Computed values

Formula & Case & Method & Remark & Thermodynamic charge transition level ε(+1/-1) referenced to the Si₀.₇₅Ge₀.₂₅ valence band maximum [eV] \\
\hline
interstitial H near the interface of nitrided SiO2 on Si0.75Ge0.25(110) strained to Si & 5.1 Å from interface 2 in a-SiO₂, bonded to 1 O for q = +1 and to 1 Si for q = -1 & DFT-r2SCAN & one site in one model; its depth differs with its charge; the same calculation in HSE06 missed its lab check & 0.18 \\